At the HSE06-D3(BJ)//r2SCAN+rVV10 level, the reaction La-O-H* + Zr(NMe2)4 → La-O-Zr(NMe2)3* + HNMe2 (next cycle's ligand exchange; following O-H* + LaCp3 → O-La(C5H5)2* + CpH and then O-La(C5H5)2* + H2O → O-La(C5H5)(OH)* + CpH and then O-La(C5H5)(OH)* + H2O → O-La(OH)2* + CpH; the grafted La is bonded to two O and two OH of the surface) on hydroxylated α-cristobalite SiO2(101) (single silanols, 4.9 OH/nm²) (1.63 nm² cell) (remark: r2SCAN+rVV10 missed its lab check on barriers; a barrierless path may exist; a lower path may exist; the starting surface has a lower form) shows a transition-state energy relative to the separated reactants of -1.71 eV, a reverse activation energy relative to the adsorbed products of 1.21 eV and an overall energy barrier including desorption (largest rise from any state to a subsequent one) of 1.00 eV.